Calculated properties

crystal & system & method & remark & result \\
\hline
low-density a-InGaZnO$_{4}$ (ρ = 5.24 g/cm³) & O atom (neighbours Ga at 1.83 Å (which has 4 O), Zn at 1.93 Å (4 O), Zn at 1.95 Å (4 O)), no defects, quench #8, broadening = 1 eV, energy calibrated to expt. ZnO peak & LAK with a full core hole on r2SCAN geometries & such values missed their lab check; a learned potential made the glass & O K-edge XANES onset energy at σ = 0.25 Mb 532.19 eV; O K-edge absorption centroid position in the 528–548 eV window 538.51 eV; O K-edge XAS peak position (1st of 2 peaks) 534.6 eV; photon energy of O K-edge absorption peak 2 of 2 546.0 eV \\
a-InZnO (In:Zn = 1:2) & O atom (neighbours Zn at 1.96 Å (which has 5 O), Zn at 1.97 Å (4 O), In at 2.13 Å (6 O), In at 2.25 Å (6 O)), no defects, quench #5, broadening = 1 eV, energy calibrated to expt. ZnO peak & LAK with a full core hole on r2SCAN geometries & such values missed their lab check; a learned potential made the glass & O K-edge XANES onset energy at σ = 0.25 Mb 531.79 eV; O K-edge absorption centroid position in the 528–548 eV window 538.62 eV; O K-edge XAS peak position (1st of 3 peaks) 534.2 eV; photon energy of O K-edge absorption peak 2 of 3 536.4 eV; oxygen K-edge NEXAFS peak position (3rd peak out of 3) 541.9 eV \\